Simulation summary

trimethyl(pyrrolidino)silane adsorbed on hydroxylated anatase TiO2(001), with 4.7 terminal OH per nm², intact molecule, surface coverage 0.78 nm^-2
functional: r²SCAN+rVV10
remark: the real surface's reconstruction is left out; at best metastable, as a reacted form is lower in r2SCAN+rVV10
shortest adsorbate–surface N–Ti distance: 2.42 Å
largest-magnitude change in Si-N bond length on adsorption (signed): 0.088 Å
largest-magnitude change in C-N bond length on adsorption (signed): 0.048 Å
largest-magnitude change in Si-C bond length on adsorption (signed): -0.014 Å

NO adsorbed on TiN(111), with a full layer of O in the places of the next N, coverage 1.08 per nm², intact
functional: vdW-DF2
remark: an idealized termination; a bond of the surface opens
shortest adsorbate–surface N–Ti distance: 1.90 Å